Within MS-PBEl, SnVS₃Se in P3m1 (keeping the SnTaS₃Se lattice) is found to have a magnetic moment per atom of 0.17 μB per atom.